[HSEsol] Ti4SiC2S [P-6m2], (11-20) facet, 6.2 Å film: calculated energy gap = 0.00 eV